When ZnMg2CdS3Se (space group Cm) is calculated with r²SCAN+rVV10, the directionally averaged hole effective mass (harmonic mean) is 0.547 m0 and the alloy formation enthalpy from the R3m parent compounds CdZn3S3Se and CdMg3S3Se is 6.293 meV atom⁻¹.
When an As_Te center (next to 4 Cd) in Cd2MgTe3 (space group P3m1) (1 in every 12 substituted) is calculated with GGA-PBE, the unit cell dimension a is 4.615 Å, the c is 11.37 Å, the doped-site bond distance d_avg, averaged over the 4 nearest neighbours is 2.642 Å and the change in average atomic volume is -1.920 %.
When ordered Ge0.5Sn2.5N4 (space group Pm) is calculated with PET-OMAD-S (machine-learned potential), the formation enthalpy is 0.16 eV per atom.
We ran vdW-DF-C09 on NiFe (11-20) (space group P-6m2) (d_slab = 7.6 Å) (remark: doubtful: it includes the strain energy of another functional's geometry) and found that its γ_surf is 3.08 J m-2.
When ZnCu2Ni (space group P4/mmm) is calculated with GGA-PBE, the D(E) averaged from about 0.4 eV below to about 0.4 eV above E_F is 0.326 states/eV per atom.
When CrTiO4 (010) (space group Cmmm) (d_slab = 6.5 Å) is calculated with GGA-PBE, the magnetization M is 0.33 μB per atom.
We ran r²SCAN on a S_As center in Cu4SrAs2 (space group R-3m) (7.14% S-doped) and found that its unit cell dimension a is 4.146 Å, its c is 23.81 Å, its doped-site bond distance d_avg, averaged over the 4 nearest neighbours is 2.446 Å and its change in average atomic volume is 0.250 %.
When ZnMg5Hg2S4Te4 (space group P1) is calculated with TPSS (remark: doubtful), the directionally averaged hole effective mass (harmonic mean) is 0.330 m0.